Computed values

GaBAs₂ (space group I4̄2d, No. 122), neutral Ga self-interstitial, simulation box of 64 atoms by HSE06 -> calculated largest spacing between adjacent energy levels near the Fermi level 0.844 eV, calculated HOMO-LUMO gap 0.000 eV